crystal & symmetry & theory & remark & conduction-band effective mass [m_0] \\
\hline
orthorhombic Ge$_{2}$AlTaO$_{6}$ & Pmm2, #25 & DFT-PBEsol & - & 0.39 \\
BaTa2Se6 & P-31m & DFT-r2SCAN & doubtful & 0.81 \\
Pt4Se3S & I-42m & DFT-HSE06 & - & 0.78 \\
BaBiAsO6 & P312 & DFT (LDA) & - & 0.47 \\
monoclinic AgYSe$_{2}$ & C2/m, #12 & DFT (LDA) & - & 0.97 \\
monoclinic SrBaTeBr$_{2}$ & P2/m, #10 & PBEsol+D3 & - & 0.45 \\
BaSrWMoO8 & I-4 & DFT-PBEsol & doubtful & 2.60 \\
orthorhombic RuAsP & Pmn2$_{1}$, #31 & BEEF-vdW & - & 0.74 \\